{"compound": "Ru(0001) with adsorbed CHNC(CH3)NC", "method": "rev-vdW-DF2", "shortest adsorbate-to-substrate C–Ru bond distance [angstrom]": 2.03, "shortest adsorbate-to-substrate N–Ru bond distance [angstrom]": 2.00, "longest carbon-nitrogen bond length in the adsorbate [angstrom]": 1.37, "r(C–C) within the adsorbate [angstrom]": 1.49}